First-principles data

[optB88-vdW//rev-vdW-DF2] CH3I adsorbed on Co/Si-terminated CoSi2(110) (remark: the same calculation in rev-vdW-DF2 missed its lab check): adsorption energy E_ads (negative = bound) = -0.86 eV, ΔE_form with CH4, HI and H2 gases as the energy reference = -0.23 eV
[harmonic transition-state theory on RPBE//rev-vdW-DF2] the reaction Rh(cod)* → Rh* + cod* on Rh(111), cod: 1,5-cyclooctadiene (remark: a much lower path may exist; DFT didn't follow the whole path): log10 of the rate constant of the forward reaction in s⁻¹ at 200 °C = -10.4, log10 of the rate constant of the forward reaction in s⁻¹ at 300 °C = -6.4, log10 of the rate constant of the forward reaction in s⁻¹ at 400 °C = -3.7, log₁₀(k_−1/s⁻¹), reverse step, per site with θ = 1 for each reacting adsorbate, T = 300 °C = 8.3
[rev-vdW-DF2] bond scission of adsorbed CH3CHC(O)CHCHCHCH that gives CH2CHC(O)CHCHCHCH* and H* on nickel (111) (remark: not checked against measurements; close to its periodic image, so may depend on the cell's size): reaction energy E_rxn, non-interacting separate adsorbates = -0.26 eV
[HSE06-D3(BJ)//r2SCAN+rVV10] methylated a-SiO2 slab modeling SiOCH, bearing 2.8 Si-CH3 groups and 1.4 OH groups per nm², reaction O-[C4H12NSi]* + Ta(NMe2)5 → O-Ta(NMe2)4* + [C4H12NSi]NMe2 (Ta(NMe2)5 = pentakis(dimethylamido)tantalum) at a full inhibitor layer of bis(dimethylamino)dimethylsilane (bound by SiMe2(NMe2)2 + H* → SiC4H12N* + C2H7N; 0.7 per nm²), cell footprint 1.45 nm² (remark: not checked against measurements; a higher saddle may lie on the way; from a constrained structure, not a true saddle; one patch of a glass that a learned potential made; the slab may have a lower form): transition-state energy referenced to the reactants at infinite separation = 2.39 eV, activation barrier relative to the adsorbed state = 3.23 eV